DFT results

According to SOGGA11, cubic B1 Nb1 O4 (F4̄3m) has a static dielectric constant of 5.5.

According to GGA-PBEsol, monoclinic Al4 In1 Sb5 (Cm) (remark: doubtful) has a static dielectric constant of 14.3.

At the GGA-PBEsol level, Mg2CdP2 (P3m1) (remark: doubtful) shows a static dielectric constant of 26.5.

At the r2SCAN meta-GGA level, CuScGeS4 (I-4) shows a static dielectric constant of 9.4.